When Bi2OSF2 (space group Pmc21) is calculated with SevenNet-0+D3(BJ) (machine-learned potential) (remark: without LO-TO splitting), the highest phonon wavenumber at q = 0 (without LO–TO splitting) is 466 1/cm. We ran rVV10 on Zr4S5SeTe2 (space group Pm) (remark: without LO-TO splitting) and found that its highest phonon wavenumber at q = 0 (without LO–TO splitting) is 301 1/cm. We ran PET-OMat-S (machine-learned potential) on TiMn2Sb (space group Fm-3m) (remark: without LO-TO splitting) and found that its highest phonon wavenumber at q = 0 (without LO–TO splitting) is 240 1/cm. When Ti2AgAl3 (space group No. 65) is calculated with DFT-PBEsol (remark: without LO-TO splitting), the highest phonon wavenumber at q = 0 (without LO–TO splitting) is 340 1/cm. We ran DFT-PBEsol on Sr3Cu2Ga7 (space group No. 12) (remark: without LO-TO splitting) and found that its highest phonon wavenumber at q = 0 (without LO–TO splitting) is 226 1/cm. When Ga2Se5 (space group C2/m) is calculated with PET-MAD-S 1.6+D3(BJ) (machine-learned potential) (remark: without LO-TO splitting), the highest phonon wavenumber at q = 0 (without LO–TO splitting) is 310 1/cm. When ScSiTe3 (space group No. 162) is calculated with PET-OMat-S+D3(BJ) (machine-learned potential) (remark: without LO-TO splitting), the highest phonon wavenumber at q = 0 (without LO–TO splitting) is 500 1/cm. We ran SevenNet-l3i5 (machine-learned potential) on MgLu2TiO6 (space group No. 14) (remark: without LO-TO splitting) and found that its highest phonon wavenumber at q = 0 (without LO–TO splitting) is 679 1/cm. When ZrPtGe (space group P63mc) is calculated with SevenNet-0 (machine-learned potential) (remark: without LO-TO splitting), the highest phonon wavenumber at q = 0 (without LO–TO splitting) is 203 1/cm. When LaZnGa3 (space group No. 11) is calculated with DFT-PBEsol (remark: without LO-TO splitting), the highest phonon wavenumber at q = 0 (without LO–TO splitting) is 233 1/cm. When Ti4Mo3 (space group Cm) is calculated with PET-MAD-S 1.6 (machine-learned potential) (remark: without LO-TO splitting), the highest phonon wavenumber at q = 0 (without LO–TO splitting) is 265 1/cm. When NaBa2RuO6 (space group No. 225) is calculated with SevenNet-l3i5 (machine-learned potential) (remark: without LO-TO splitting), the highest phonon wavenumber at q = 0 (without LO–TO splitting) is 658 1/cm. When W3GeSi5 (space group No. 107) is calculated with DFT-PBEsol (remark: without LO-TO splitting), the highest phonon wavenumber at q = 0 (without LO–TO splitting) is 446 1/cm. When ordered Mg0.5Zn0.5SiO3 (space group No. 15) is calculated with rigid-ion Morse (force field) (remark: without LO-TO splitting), the highest phonon wavenumber at q = 0 (without LO–TO splitting) is 1005 1/cm. We ran PET-OMat-S (machine-learned potential) on Ba8Mg (space group No. 139) (remark: without LO-TO splitting) and found that its highest phonon wavenumber at q = 0 (without LO–TO splitting) is 120 1/cm. We ran DFT-PBEsol on NiCu2Al3 (space group No. 123) (remark: without LO-TO splitting) and found that its highest phonon wavenumber at q = 0 (without LO–TO splitting) is 351 1/cm. When Co3Ag2Cu2 (space group No. 160) is calculated with DFT-PBEsol (remark: without LO-TO splitting), the highest phonon wavenumber at q = 0 (without LO–TO splitting) is 303 1/cm. We ran DFT-PBEsol on Ti3TaW4 (space group No. 35) (remark: without LO-TO splitting) and found that its highest phonon wavenumber at q = 0 (without LO–TO splitting) is 245 1/cm. When ordered In0.4Al0.6P (space group No. 160) is calculated with DFT-PBEsol (remark: without LO-TO splitting), the highest phonon wavenumber at q = 0 (without LO–TO splitting) is 450 1/cm. We ran MACE-MPA-0 (machine-learned potential) on NaYSSe (space group No. 160) (remark: without LO-TO splitting) and found that its highest phonon wavenumber at q = 0 (without LO–TO splitting) is 246 1/cm. We ran PET-OMat-S (machine-learned potential) on MnCo4 (space group No. 87) (remark: without LO-TO splitting) and found that its highest phonon wavenumber at q = 0 (without LO–TO splitting) is 251 1/cm. When LaYNiCu (space group No. 38) is calculated with DFT-PBEsol (remark: without LO-TO splitting), the highest phonon wavenumber at q = 0 (without LO–TO splitting) is 164 1/cm. We ran PET-OMat-S (machine-learned potential) on Mg3BN3 (space group No. 176) (remark: without LO-TO splitting) and found that its highest phonon wavenumber at q = 0 (without LO–TO splitting) is 990 1/cm. When BiTeSe4 (space group No. 10) is calculated with DFT (LDA) (remark: without LO-TO splitting), the highest phonon wavenumber at q = 0 (without LO–TO splitting) is 210 1/cm. When InGaSSe (space group Pmn21) is calculated with DFT-PBEsol (remark: without LO-TO splitting), the highest phonon wavenumber at q = 0 (without LO–TO splitting) is 316 1/cm. When Ti4SiC2S (space group P-6m2) is calculated with PET-OMAD-S (machine-learned potential) (remark: without LO-TO splitting), the highest phonon wavenumber at q = 0 (without LO–TO splitting) is 633 1/cm. We ran PET-OMat-S (machine-learned potential) on PdAgZnIn (space group F-43m) (remark: without LO-TO splitting) and found that its highest phonon wavenumber at q = 0 (without LO–TO splitting) is 145 1/cm. We ran PET-OMat-S (machine-learned potential) on Ti4CoZn3 (space group No. 123) (remark: without LO-TO splitting) and found that its highest phonon wavenumber at q = 0 (without LO–TO splitting) is 258 1/cm. When TaPt2 (space group Immm) is calculated with DFT-PBEsol (remark: without LO-TO splitting), the highest phonon wavenumber at q = 0 (without LO–TO splitting) is 173 1/cm. When Fe2Co2Pd (space group No. 139) is calculated with DFT-PBEsol (remark: without LO-TO splitting), the highest phonon wavenumber at q = 0 (without LO–TO splitting) is 298 1/cm. When Y3InS (space group No. 63) is calculated with PET-OMat-S (machine-learned potential) (remark: without LO-TO splitting), the highest phonon wavenumber at q = 0 (without LO–TO splitting) is 325 1/cm. We ran MACE-MPA-0 (machine-learned potential) on Cu5Al2 (space group No. 166) (remark: without LO-TO splitting) and found that its highest phonon wavenumber at q = 0 (without LO–TO splitting) is 298 1/cm.